According to TASK, Ba4CaTe5 in R-3m, no. 166 has a computed direct band gap of 3.396 eV.

At the HISS level, CdP4Zn in Pc, no. 7 (+4.5% shear strain between [010] and [001]) shows a computed direct band gap of 2.745 eV.